When an In atom (bonded to 5 O at 2.05 to 2.28 Å) in amorphous indium-gallium oxide (1:2 In:Ga) (defect-free, melt-quenched sample 3) is calculated with LAK on r2SCAN geometries (remark: such values missed their lab check, which had only other elements; a learned potential made the glass), the indium-115 quadrupolar coupling C_Q is -283 MHz.

We ran DFT-HSE06 on the (Vac_O + Ti_Hf) complex in HfO₄Si [I4₁/amd, No. 141] (charge +1, spin 1/2, about Cs symmetry, nucleus: O with 1 Si at 1.65 Å, 1 Hf at 2.19 Å and 1 Ti at 2.19 Å, 2.19 Å from the atom with the most spin) and found that its ¹⁷O A_iso is 5.45 MHz, its ¹⁷O dipolar hyperfine coupling T (A∥ = a_iso + 2T) is -1.33 MHz, its spin density integrated over the atom's Voronoi cell is 0.019 electrons, its Ns↑ − Ns↓ in the atom's PAW sphere is -0.001 electrons and its PAW-sphere p spin population of the atom is -0.001 electrons.

When a near-interface V_O–F defect in the Al₂O₃/Al₀.₂₅Ga₀.₇₅N(0001) stack (1.1 Å from the N-face Al₀.₂₅Ga₀.₇₅N (0001̄) interface (interface 2) into the amorphous Al₂O₃) is calculated with DFT-r2SCAN (remark: one site in one model; the defect moves or rebonds away from this site; not checked against measurements), the Eb (>0 bound) vs. interstitial F at 5.2 Å in a-Al₂O₃, EF at mid-gap of Al₀.₂₅Ga₀.₇₅N is 2.73 eV and the energy gained by binding F, relative to interstitial F 5.2 Å into a-Al₂O₃, for EF at the Al₀.₂₅Ga₀.₇₅N conduction-band edge is -0.16 eV.

When one impact of a neutral 25 eV O atom on β-Si₃N₄(0001) (clean, reconstructed surface) (normal incidence, aimed 0.1 Å from the highest Si atom, along a line passing 0.10 Å from Si 0.6 Å below the top and 1.66 Å from N at the top, slab at 0 K, depths measured down from the host's highest atom, negative above it) is calculated with r2SCAN molecular dynamics (remark: one trajectory, not a mean), the rise in potential energy 28.7 fs into the simulation is 10.68 eV, the rise in potential energy 39.3 fs into the simulation is 15.86 eV, the rise in potential energy 49.4 fs into the simulation is 16.17 eV, the rise in potential energy 90 fs into the simulation is 14.89 eV and the rise in potential energy 214.1 fs into the simulation is 9.26 eV.